{"compound": "intermetallic LaY3Pt4Bi4", "space_group": "Cm", "system": "biaxially strained by +2.4% in the (001) plane, cell otherwise fixed", "method": "PBEsol", "mean NN distance [Å]": 2.902, "shortest center-to-vertex distance in the La coordination polyhedron [Å]": 2.991, "longest La bond length in the first coordination shell [Å]": 3.024}